First-principles data

| crystal | space group | system | functional | cell volume per atom [Å³/atom] |
|---|---|---|---|---|
| tetragonal GaAl₅P₆ | P4̄m2 | under 1 GPa | PET-OMat-S (machine-learned potential) | 20.6 |
| tetragonal Be₂CdHgSe₄ | I4̄ | - | HSE | 22.2 |
| cubic ZrCu₂Cd | Fm3̄m | - | HSE | 16.3 |
| rhombohedral LaAuGe₂ | R3̄m | - | r²SCAN | 22.0 |
| monoclinic Zr₂TiSSe₅ | Cm | under 1 GPa | r2SCAN+D3(BJ) | 23.2 |
| orthorhombic LaSeF | Cmcm | - | r2SCAN+D3(BJ)-ATM | 26.4 |
| rhombohedral Mg₃Zn₄S₇ | R3m | - | GGA-PBEsol | 20.6 |
| Sr2CAs2ClBr | Cm | - | optB88-vdW | 29.8 |
| trigonal Ta₃Mo₃Al₂C₄ | P3̄m1 | - | HSE | 12.7 |
| Rb2LaBiS4 | P2/m | at 4 GPa | r²SCAN | 27.5 |
| boron subarsenide (B₆As) | - | - | GGA-PBEsol | 9.2 |
| tetragonal Hf₃LiAl₂ | P4/mmm | - | HSE | 19.2 |